Simulation summary

At the RPBE//r²SCAN+rVV10 level, the etch step (*O)SiF3 + H2O(g) + H2O(g) → *OH + H2O(g) + SiF3(OH)(g) (H2O breaking the last Si-O back bond, with a second H2O as the proton's relay; once the site has reacted with 2 HF) on amorphous SiO2 surface with a coverage of 4.1 OH/nm² (reaction site: Si, initial bonds to F: 1.56, 1.57 and 1.57 Å, to O: 1.60 Å, bond broken: 1.60 Å, cell area: 1.45 nm²) (remark: not checked against measurements; one patch of a glass that a learned potential made; one site of one small amorphous model; the surface is metastable, as it has a lower form) shows an energy change on co-adsorbing the two unreacted molecules (negative means bound) of -0.19 eV, an energy of reaction for infinitely separated reactants and products of -0.13 eV, a relative energy of the adsorbed product state (separated reactants = 0) of -0.07 eV and a total desorption energy of the two gaseous products of -0.06 eV.